DFT results

Mn4FeNi3 [Fmm2]; GGA-PBEsol (remark: doubtful); MnFe–MnNi mixing energy (Pmmn endmembers as reference): 13.17 meV per atom; ν (Hill average): 0.190; polycrystalline longitudinal sound velocity: 6.042 km s⁻¹; aggregate shear-wave velocity VS: 3.738 km s⁻¹; θD from the mean sound velocity: 564.9 K